ωB97M-V//ωB97X-D3(BJ) gives the Al + CF3 dissociation channel of the isolated Al(CF3) molecule (remark: not checked against measurements) a bond strength (BDE, 0 K) of 3.21 eV.
PBE0-D3(BJ)//ωB97X-D3(BJ) predicts that the gas-phase dissociation TiMeF2 → TiMeF + F (remark: not checked against measurements) has a bond strength (BDE, 0 K) of 6.31 eV.
ωB97M-V//ωB97X-D3(BJ) predicts that the splitting of a free SbO2Br molecule into neutral SbO2 and Br fragments (remark: not checked against measurements) has a bond strength (BDE, 0 K) of 1.83 eV.
CCSD(T)//ωB97X-D3(BJ) predicts that the splitting of a free SiH2ClI molecule into neutral SiHClI and H fragments (remark: not checked against measurements) has a bond strength (BDE, 0 K) of 3.80 eV.
PBE0-D3(BJ)//ωB97X-D3(BJ) predicts that the splitting of a free BClBr molecule into neutral BCl and Br fragments (remark: not checked against measurements) has a bond strength (BDE, 0 K) of 3.01 eV.
r²SCAN-D4//ωB97X-D3(BJ) predicts that the gas-phase dissociation Hf(CH2tBu)Cl3 → Hf(CH2tBu)Cl2 + Cl (remark: not checked against measurements) has a bond strength (BDE, 0 K) of 5.39 eV.
B2GP-PLYP-D3(BJ)//ωB97X-D3(BJ) gives the gas-phase dissociation EtOH → CH2OH + CH3 (parent molecule: ethanol) (remark: not checked against measurements) a bond strength (BDE, 0 K) of 3.58 eV.
PBE0-D3(BJ)//ωB97X-D3(BJ) gives the gas-phase dissociation SeEtCl → SeEt + Cl (remark: not checked against measurements) a bond strength (BDE, 0 K) of 2.72 eV.
CCSD(T)//ωB97X-D3(BJ) predicts that the gas-phase dissociation SnMe2Cl2 → SnMeCl2 + CH3 (remark: not checked against measurements) has a bond strength (BDE, 0 K) of 2.95 eV.
PBE0-D3(BJ)//ωB97X-D3(BJ) gives the gas-phase dissociation HfPhCl3 → HfCl3 + Ph (remark: not checked against measurements) a bond strength (BDE, 0 K) of 3.75 eV.
ωB97M-V//ωB97X-D3(BJ) gives vapor-phase TiF4(PH3) splitting into neutral TiF4 and PH3 fragments (remark: not checked against measurements) a bond strength (BDE, 0 K) of 0.17 eV.
PBE0-D3(BJ)//ωB97X-D3(BJ) gives the gas-phase dissociation InH2F → InH2 + F (remark: not checked against measurements) a bond strength (BDE, 0 K) of 4.93 eV.